{"formula": "4H-SiC", "sg": "P6_3mc", "case": "S_{C}–N_{i} complex, 4H polytype, charge 0, spin 1/2, on the hexagonal site of C, about C1 symmetry, nucleus: C with 4 Si at 1.84 to 1.88 Å, 1.84 Å from the atom with the most spin", "xc": "PBEsol on HSE06 geometries", "remark": "this charge is never the stable one", "isotropic HFCC for ¹³C [MHz]": 31.0, "b(¹³C) (where A∥ = a + 2b) [MHz]": 1.83, "Voronoi spin population of the atom [electrons]": 0.033}
{"formula": "(Si, Sn) co-doped monoclinic ZrO2 (P21/c) with 3.12% Si and 3.12% Sn on the cation sites", "case": "zero external stress, random alloy modelled by one Zr30SiSnO64 SQS", "xc": "r²SCAN+rVV10", "remark": "not checked against measurements", "bulk modulus K (VRH) [GPa]": 206, "Hill average of the shear modulus, μ_H [GPa]": 85}
{"formula": "an O vacancy near the interface of Al2O3 on In-terminated InP(001)", "case": "5.8 Å into the amorphous Al2O3 from interface 1, the upper cation-terminated (001) face of InP against Al2O3, total charge +1, reaction: H in the O vacancy → the vacancy + H on a nearby anion", "xc": "HSE06", "remark": "one path at one site in one model; the products have a lower arrangement; not checked against measurements", "reverse barrier [eV]": 0.16, "energy of reaction (final minus initial state) [eV]": 2.12}
{"formula": "α-cristobalite SiO2(101) with a single-silanol density of 4.9 nm⁻²", "case": "reaction O-Sn(NMe2)(OH)2* + H2O → O-Sn(OH)3* + HNMe2 (co-reactant's ligand exchange; following O-H* + Sn(NMe2)4 → O-Sn(NMe2)3* + HNMe2 and then O-Sn(NMe2)3* + H2O → O-Sn(NMe2)2(OH)* + HNMe2 and then O-Sn(NMe2)2(OH)* + H2O → O-Sn(NMe2)(OH)2* + HNMe2; the grafted Sn is bonded to one O of the surface), in-plane supercell area of 1.63 nm²", "xc": "r²SCAN+rVV10", "energy of the slab's highest occupied state with respect to vacuum prior to reaction [eV]": -5.86, "position of the initial slab's lowest empty electronic state relative to E_vac [eV]": -2.40, "Δμ_⊥ per cell (TS minus unreacted surface, positive toward vacuum) [e Å]": 0.07}
{"formula": "wurtzite-phase Ga0.67Sc0.33N(0001) layer between two tantalum (110) contacts held at the same potential", "case": "film of 8 cation monolayers, minority cations ordered in zigzag chains, bcc Ta strained in-plane to the film, single-domain", "xc": "r²SCAN+rVV10", "remark": "not checked against measurements; the electrode is strained by up to 6.4%; an interface reacted; rough, as the potential in the film isn't linear", "D-field in the middle of the film [μC/cm2]": 115.6}
{"formula": "gaseous RuF(CO)4", "case": "name: tetracarbonylfluororuthenium", "xc": "G0W0@ωB97X-D3(BJ)//ωB97X-D3(BJ)", "remark": "not checked against measurements", "electron binding energy of occupied level 1, numbered downward from the highest with degenerate levels taken together [eV]": 7.9, "electron binding energy of occupied level 2, numbered downward from the highest with degenerate levels taken together [eV]": 9.7, "electron binding energy of occupied level 3, numbered downward from the highest with degenerate levels taken together [eV]": 10.0, "electron binding energy of occupied level 4, numbered downward from the highest with degenerate levels taken together [eV]": 10.2, "electron binding energy of occupied level 5, numbered downward from the highest with degenerate levels taken together [eV]": 10.4, "electron binding energy of occupied level 6, numbered downward from the highest with degenerate levels taken together [eV]": 10.6}
{"formula": "monoclinic HfO2", "sg": "P2_1/c", "case": "Mg_{Hf}–W_{Hf} complex, charge +1, spin 1/2, about C1 symmetry, nucleus: Mg with 7 O at 2.01 to 2.41 Å, part of the defect, 2.16 Å from the atom with the most spin", "xc": "HSE06", "remark": "this charge is never the stable one; the isotropic part lacks core polarization", "²⁵Mg isotropic hyperfine coupling constant [MHz]": 2.17, "anisotropic ²⁵Mg hyperfine coupling constant b (A∥ = a + 2b) [MHz]": -0.26}
{"formula": "interstitial hydrogen near the interface between amorphous HfO2 and monolayer WS2", "case": "depth 0.4 Å in 1L-WS2 (from interface 1), 1 O neighbours at q = +1, 1 Hf neighbours at q = -1", "xc": "HISS", "remark": "one site in one model; one charge is only metastable; its depth differs with its charge; the same calculation in HSE06 missed its lab check", "E(+1/-1) − E_v, 1L-WS2 [eV]": 2.47}
{"formula": "the reaction Ru(acac)3* → Ru(CH3C(O)CHC(CH2)O)(acac)2* + H* on Ru(10-15) precovered with 5.9 Si per nm²", "case": "1.69 nm² cell, acac: acetylacetonate", "xc": "r²SCAN+rVV10//rev-vdW-DF2", "remark": "the same calculation in rev-vdW-DF2 missed its lab check on clean surfaces' barriers; it binds differently on the clean surface", "transition-state energy relative to that on the clean surface, both referenced to the gas phase [eV]": 4.03}
{"formula": "the aqueous cleavage of the Si-O bond of Si(CH3)(OH)2-OSiH3 (a cluster model of a low-k organosilicate) by OH⁻", "case": "2 further explicit waters, etchant at 1 mol/L, associative path", "xc": "ωB97M-V/SMD//B3LYP-D4", "remark": "this method missed its lab check; the change with temperature is unreliable", "activation free energy at 80 °C (largest rise from the reactants or any earlier minimum) [kJ mol⁻¹]": 55.7, "log10 of the Eyring rate constant per bond (s⁻¹) at 80 °C and 1 M etchant": 4.6}
{"formula": "clean molybdenum (110) surface", "case": "ordered monolayer of the carboxylic acid C12H22O2 (R-COOH → RCOO* + ½ H2, R = undec-10-enyl), 4.77 molecules/nm², 1 per cell", "xc": "r²SCAN+rVV10 on rev-vdW-DF2 geometries", "remark": "not checked against measurements", "bare-substrate work function [eV]": 4.76}
{"formula": "third transition state in the aqueous cleavage of the Ge-Ge bond of Ge(OH)-Ge at a corner of a ten-atom cage cut from germanium and capped with H, as on a (111) face (a cluster model of germanium) by water", "case": "3 further explicit waters, in pure water, associative path; at this point: H transfer", "xc": "B3LYP-D4/C-PCM", "Ge–Ge(leaving group) distance [angstrom]": 4.142, "modulus of the imaginary frequency ω_i [cm-1]": 607}
{"formula": "monoclinic ZrO2", "sg": "P2_1/c", "case": "Ta_{Zr}–O_{i} complex, charge -1, atom: Ta with 8 O at 1.97 to 2.44 Å, part of the defect", "xc": "r2SCAN", "ground-state Bader charge of Ta [e]": 2.90}
{"formula": "pristine (2×2) adatom–rest-atom Si(111) slab after HCl adsorption at 5.9 per nm²", "case": "surface area of 1.53 nm² per cell", "xc": "rev-vdW-DF2//r²SCAN+rVV10", "remark": "a rebuilt layer, which a real surface needn't reach; r2SCAN+rVV10 missed its lab check on level shifts", "change in vacuum level on surface modification, aligned to the potential in the slab interior [eV]": 0.40}
{"formula": "substitutional Cl at the O site in amorphous InGaZnO4 quenched at 270 K/ps", "case": "site-averaged value", "xc": "HSE06", "remark": "a learned potential made the glass; not checked against measurements; a lower hop is often missed; one hop doesn't show how mobile it is; the sites that gave a value needn't be typical", "minimum Cl jump barrier, charge state +1 [eV]": 1.80}
{"formula": "the reactant complex of the gas-phase reaction HfCp2Cl2 + Si(OSiH3)3 → HfCp2Cl + SiCl(OSiH3)3", "case": "doublet; second reactant: a molecular model of an E′ centre, which is a threefold Si with an unpaired electron; surface modeled: silica", "xc": "PW6B95-D3(BJ)//ωB97X-D3(BJ)", "remark": "not checked against measurements; strong spin-orbit coupling is left out", "ΔH(298 K) relative to separated reactants [kJ mol⁻¹]": -54.3}